Simulation summary

InGaZnO4 (amorphous, low density, 4.75 g/cm³), Zn atom (neighbours O at 1.88, 1.89, 1.96 and 2.26 Å; nearest metal Ga at 2.83 Å; 3.77 Å from the defect) at interstitial H (charge +1; as a hydroxyl; nearest metals Ga at 2.2 Å, Zn at 2.3 Å, Zn at 2.4 Å, In at 3.1 Å and Ga at 3.1 Å) by LAK ΔSCF on r²SCAN geometries (remark: not checked against measurements; a learned potential made the glass; includes a lasting rearrangement of the glass; without the cell's charged background, about 0.2 eV higher per unit of positive charge) -> Zn 2p core-level binding energy shift relative to the Zn average in the defect-free film 0.40 eV